Simulation summary

Compound	System	Theory	Remark	Initial-state O 1s binding-energy shift (relative to its element's mean in the defect-free film) [eV]	Initial-state O 1s binding-energy shift (relative to the same atom without the defect) [eV]
amorphous oxide with a metal composition of In:Ga:Zn = 3:1:2	O atom (bonded to 2 In, 1 Ga and 1 Zn; 2.74 Å from the defect) at an O vacancy (charge 0; the missing O was bonded to 2 In and 1 Ga; nearest metals In at 1.5 Å, In at 1.6 Å, Ga at 2.9 Å, Ga at 3.1 Å and In at 3.4 Å)	DFT (r2SCAN)	not checked against measurements; a learned potential made the glass; it may ionize in a larger cell; includes a lasting rearrangement of the glass; with the core hole its sign may differ	0.09	0.13